Computed values

According to LDA, CoTi in Pm-3m, #221 (remark: doubtful) has a density of states within about 0.2 eV of the Fermi energy of 1.357 states/eV per atom, a mean Fermi speed of 3.274 10⁵ m/s and a maximum spin magnetic moment on a single atom of 0.000 μ_B. According to PBE, the IrNiSi2 (100) surface in Pmn2_1, #31 (7.0 Å thick layer) has a density of states within about 0.2 eV of the Fermi energy of 0.515 states/eV per atom. According to r²SCAN, the copper monoxide (101) surface in P4_2/mmc, #131 (7.7 Å thick layer) has a density of states within about 0.2 eV of the Fermi energy of 0.693 states/eV per atom. At the PBE level, the CHf2N2Ti (010) surface in Imm2, #44 (9.0 Å thick layer) shows a density of states within about 0.2 eV of the Fermi energy of 0.288 states/eV per atom. At the revPBE level, Fe2As in P4/nmm shows a density of states within about 0.2 eV of the Fermi energy of 0.969 states/eV per atom, a spin polarization around the Fermi energy of -74.70 % and a maximum spin magnetic moment on a single atom of 2.224 μ_B. In experiments on Fe2As (P4/nmm), the ordered moment is 1.28 μB (Cu2Sb type, for Fe, site M(I)). At the PBEsol level, the titanium monosilicide (010) surface in Cmmm, #65 (10.5 Å thick layer) shows a density of states within about 0.2 eV of the Fermi energy of 0.710 states/eV per atom. At the LDA level, a sheet of Nb3Cl8 in P-3m1 (2 layers) shows a density of states within about 0.2 eV of the Fermi energy of 0.467 states/eV per atom. At the WC level, the ordered Hf0.25Zr0.75 (0001) surface in P6_3/mmc, #194 (10.2 Å thick layer) shows a density of states within about 0.2 eV of the Fermi energy of 1.456 states/eV per atom. At the PBE level, the (100) surface of RuNi2Si6 in I4/mmm (3.9 Å film) shows a density of states within about 0.2 eV of the Fermi energy of 0.474 states/eV per atom. At the PBEsol level, the CdLiO2 (11-20) surface in R-3m, #166 (6.4 Å thick layer) shows a density of states within about 0.2 eV of the Fermi energy of 0.795 states/eV per atom. According to PBEsol, the GeSiW (110) surface in I4mm, #107 (9.2 Å thick layer) has a density of states within about 0.2 eV of the Fermi energy of 0.587 states/eV per atom. According to PBEsol, the B19 IrW (001) surface (4.9 Å thick layer) has a density of states within about 0.2 eV of the Fermi energy of 0.959 states/eV per atom. According to PBE, the Ge2NiRu (110) surface in P4/mmm, #123 (8.6 Å thick layer) has a density of states within about 0.2 eV of the Fermi energy of 0.665 states/eV per atom. At the PBE level, the ordered W0.4Mo0.6 (100) surface in C2/m, #12 (7.0 Å thick layer) shows a density of states within about 0.2 eV of the Fermi energy of 0.860 states/eV per atom. According to r²SCAN, CsCl-type CoFe has a density of states within about 0.2 eV of the Fermi energy of 0.340 states/eV per atom, a mean Fermi speed of 6.079 10⁵ m/s, a spin polarization around the Fermi energy of -17.37 % and a maximum spin magnetic moment on a single atom of 3.104 μ_B. When CoFe (Pm-3m) is measured, the ordered moment is 2.8 μB (for Fe, ordered alloy, approximate, neutron diffraction and magnetization). At the PBE level, the ordered Zr0.5Ti0.5N (100) surface in Pmmn, #59 (4.6 Å thick layer) shows a density of states within about 0.2 eV of the Fermi energy of 0.528 states/eV per atom.